Simulation summary

compound  symmetry  system  method  remark  energy to exchange two nearby atoms [eV]
Ag3Ga2AlSe6  I-4  paired Al-on-Ga and Ga-on-Al antisites, charge: 0  DFT-r2SCAN  -  -0.02
Tc2MnBe16  R3m  paired Be-on-Mn and Mn-on-Be antisites, charge: 0  DFT-r2SCAN  -  -0.08
tetragonal perovskite SrRuO3  I4/mcm  paired Ru-on-Sr and Sr-on-Ru antisites, charge: 0  DFT-r2SCAN  -  5.54
Bi2O2Te  I4/mmm  paired Bi-on-Te and Te-on-Bi antisites, charge: 0  DFT-r2SCAN  -  2.97
TaCo2B  P2_1/c  paired B-on-Co and Co-on-B antisites, charge: 0  DFT-r2SCAN  -  3.14
Sc2SiSe  Cmcm  paired Sc-on-Si and Si-on-Sc antisites, charge: 0  DFT-r2SCAN  -  4.87
Zr2Se  Pnnm  paired Se-on-Zr and Zr-on-Se antisites, charge: 0  DFT-r2SCAN  ends as another defect, in which an exchanged atom lies far from the site that it was given  2.44
ordered Ga0.75Al0.25P  I-42m  paired Al-on-Ga and Ga-on-Al antisites, charge: 0  DFT-r2SCAN  -  -0.01